DFT results

| crystal | space group | case | method | remark | result |
|---|---|---|---|---|---|
| Bi3CsZn4 | P4/mmm, no. 123 | - | PBEsol | - | mean atomic volume 28.7 Å3/atom |
| Zr2RhNiCu2In2 | P-4m2 | - | PBEsol | - | density of states N(E) averaged over approximately EF ± 0.2 eV 0.633 states/eV per atom |
| VPO5 | P4/nmm | - | r2SCAN+D3(BJ) | - | absorption edge at α = 10 μm⁻¹ 2.405 eV; 589 nm reflectivity 20.06 %; n(589 nm) 2.610; Im(ñ) at 589 nm 0.165; n(193 nm) 1.677; Im(ñ) at 193 nm 1.079 |
| Hg3Zn2CdS3Se3 | Cm | - | r2SCAN | - | average electron effective mass 0.06 m_e |
| CoMoRu | Amm2, no. 38 | ε_biax = -0.5% in the (001) plane | r2SCAN | - | density of states N(E) averaged over approximately EF ± 0.2 eV 0.902 states/eV per atom; ΔE vs. the undeformed cell 1.108 meV per atom; average in-plane normal stress (+ tensile, − compressive) -2.785 GPa |
| GaGeKO4 | I-4, no. 82 | uniaxially strained by -1% along [110] | HSE06 | - | theoretical E_gap 3.89 eV |
| C4MoSi2Ti | P3m1, no. 156 | - | HISS | - | density of states N(E) averaged over approximately EF ± 0.2 eV 0.124 states/eV per atom |
| PuSi | Pm-3m, no. 221 | - | HISS | doubtful; without LO-TO splitting | top zone-centre optical mode 210 1/cm |
| C3Hf3NV | R3m, no. 160 | - | PBEsol | - | mean atomic volume 11.2 Å3/atom |
| P2S2Se | R-3m | - | rev-vdW-DF2 | - | formation energy from the elements 0.00 eV/atom |
| CdF6Ir | R-3, no. 148 | - | optB86b-vdW | doubtful: it includes the strain energy of another functional's geometry | formation energy from the elements -1.79 eV/atom |
| IrGe4 | P3121 | -1.5% biaxial strain in the (0001) plane | HSE06 | - | mean atomic volume 17.0 Å3/atom |